formula, space group, system, method, remark, result
BiSbSTe2, R3m, +1% biaxial strain in the (0001) plane, r2SCAN+D4, -, mean electron effective mass 0.27 m_e
rutile tin dioxide, -, +1.5% uniaxial strain along [100], PBE, -, "energy relative to the unstrained cell 0.742 meV/atom; uniaxial stress, positive in tension 1.371 GPa"
Ba2SnPbO6, I4/m, -, PBEsol, -, density 7.806 g/cm³; mean distance to the nearest neighbour 2.214 Å; lattice constant a 5.902 Å; lattice constant c 8.509 Å; mean distance from the Sn site to its 6 nearest neighbours 2.070 Å
PdNi2, I4/mmm, no spin, PBE, -, energy relative to the ferromagnetic start 68.79 meV per Ni atom
SbFeNi2O6, R3, -, PET-OMat-S (machine-learned potential), -, shear modulus (Hill average) 78.34 GPa; Young's modulus (Hill average) 202.6 GPa; elastic constant C11 293.4 GPa; elastic constant C12 130.3 GPa; elastic constant C13 101.8 GPa; elastic constant C33 231.9 GPa
TiWAl4, Amm2, -, r²SCAN, -, volume 15.3 Å³/atom
H2CdO2, P-3m1, -1% biaxial strain in the (0001) plane, WC, -, calculated smallest direct gap 1.974 eV
Bi2FeAlO6, P4/mmm, at 12 GPa, PBE, doubtful, largest spin moment on one atom 2.116 μB
TiNb2N3, C2/m, -, r2SCAN+D3(BJ), -, density of states within about 0.4 eV of the Fermi level 0.419 states/eV per atom
PbSrHf2O6, P4/mmm, -, SevenNet-l3i5+D3(BJ) (machine-learned potential), -, volume 14.1 Å³/atom
PbSb2Te4, R-3m, "+4.5% biaxial strain in the (0001) plane, other dimensions held", rev-vdW-DF2, -, "energy relative to the unstrained cell 34.32 meV/atom; mean in-plane stress, positive in tension 3.321 GPa"
titanium arsenide (TiAs), P63/mmc, -, SCAN, -, density of states within about 0.2 eV of the Fermi level 0.459 states/eV per atom